First-principles data

| Formula | Symmetry | System | Theory | Shear modulus [GPa] | Young's modulus [GPa] |
|---|---|---|---|---|---|
| NiBeSi | Pnma | NM calculation | DFT-r2SCAN | 99 | 252 |